Computed values

| Compound | Space group | Case | Theory | Result |
|---|---|---|---|---|
| Ba2Pt2ZnI2 | I4/mmm | - | r2SCAN+rVV10 | enthalpy of formation -1.2 eV atom⁻¹ |
| Pb$_{2}$ZnWO$_{6}$ | Fm$\bar{3}$m | - | r2SCAN | net spin moment 0.0 μB per atom |
| GaZrTe | P4/nmm | - | r2SCAN+rVV10 | net spin moment 0.0 μB per atom |
| Si: the Si(001) surface with 1 Hf, 1 N and 1 H added, and 1 Si removed, structure 00fe54 | - | - | r2SCAN | energy relative to the starting structure -1.37 eV |
| ScCuSn | Pnma | - | PBEsol | net spin moment 0.0 μB per atom |
| Cu$_{2}$WTe$_{4}$ | I$\bar{4}$2m | - | r2SCAN+rVV10 | volume 28 Å^3/atom |
| ThW$_{2}$O$_{8}$ | I4/m | - | r2SCAN | largest principal effective mass of holes 15.66 mₑ; separation ΔE between the top valence band and the next lower band at the hole band edge 0.40 eV; minimum energy separation to the next conduction band for states near the CBM 0.00 eV; smallest separation ΔE$_{min}$ to the next band for near-edge hole states 0.13 eV |
| Cu2WS4 | P-42m | - | HSE06+D3 | computed E$_{g}$ (direct) 2.63 eV; D$_{calc}$ 5.04 g cm⁻³; decomposition energy ΔE$_{d}$ (compound minus competing phases) 124 meV per atom |
| Na$_{3}$WO$_{4}$I | P6$_{3}$mc | - | r2SCAN | computed E$_{g}$ (direct) 4.81 eV |
| GeTa$_{2}$Se$_{2}$ | R3m | - | r2SCAN+rVV10 | computed bandgap energy 0.0 eV |
| ilmenite-type CdGeO$_{3}$ | - | - | HSE06 | computed E$_{g}$ (direct) 3.59 eV |
| Al(100) homoepitaxy at 210 K and a deposition rate of 0.1 ML/s | - | - | VASP (PBE) | step-descent barrier 0.308 eV; log₁₀(N$_{isl}$/cm⁻²) 12.04; exposed seed area fraction after 1 ML of deposition 8.57 %; fraction of atoms exchanged into the seed layer 0.0 % |
| Gd$_{5}$Pt$_{3}$ | P6$_{3}$/mcm | - | r2SCAN | net spin moment 4.8 μB per atom |
| LaNb$_{2}$N$_{4}$ | C2/m | - | r2SCAN | volume 14 Å^3/atom |
| SmRh | Pm$\bar{3}$m | (100) facet | PBE | work function Φ 3.8 eV |
| Nd$_{4}$N$_{2}$Se$_{3}$ | C2/m | - | r2SCAN | D$_{calc}$ 6.06 g cm⁻³; decomposition energy ΔE$_{d}$ (compound minus competing phases) -33 meV per atom |